Q: What does RPA+ on HSE06's orbitals give for migration of the Sn interstitial in 3C-SiC (q=+2) (remark: The final single points moved r2SCAN's barrier by +0.29 eV, so it depends on the k-points, or on which electronic state a run finds; In r2SCAN another form that isn't compact lies up to 0.3 eV below the one that the barrier counts from; At the lowest form or the saddle a carrier is only weakly bound, and spreads over much of the supercell; At the highest saddle the closed shell isn't the lowest electronic state; r2SCAN's value in the smaller cell, where this and the later corrections are taken, differs from the larger cell's by 0.20 eV; HSE06's gap at that k-point is only 0.48 eV in one structure, and the RPA is unsure at small gaps; The program warned of gap_may_close; this method missed its lab check)?
A: The energy barrier for migration in three dimensions is 3.87 eV.

Task: estimate the r²SCAN result for As-vacancy-assisted migration of As-site Te in GaAs (q=-2) (remark: this method missed its lab check).
Answer: energy barrier for migration in three dimensions 3.23 eV

Q: What does HSE06 give for migration of the Cu interstitial in CdTe (q=+1)?
A: The 3D migration energy barrier E_m is 0.43 eV.

Task: estimate the HSE06 result for O-vacancy-assisted migration of O-site S in β-Ga2O3 (q=0).
Answer: E_m along [0 1 0] 3.55 eV and highest saddle-point energy for solute jumps 3.32 eV

Q: What does RPA+ on r2SCAN's orbitals give for migration of the Sb interstitial in ZnSe (q=+3) (remark: this method missed its lab check)?
A: The energy barrier for migration in three dimensions is 0.35 eV.

Task: estimate the r²SCAN result for migration of the C interstitial in zircon-type HfSiO4 (q=-2) (remark: this method missed its lab check).
Answer: E_m along [1 0 0] 1.26 eV

Task: estimate the r²SCAN result for S migration by the interstitial mechanism in AlAs (zinc-blende, charge -2).
Answer: energy barrier for migration in three dimensions 1.48 eV

Task: estimate the HSE06 result for migration of the Ca interstitial in GaP (q=+2).
Answer: 3D migration energy barrier E_m 1.60 eV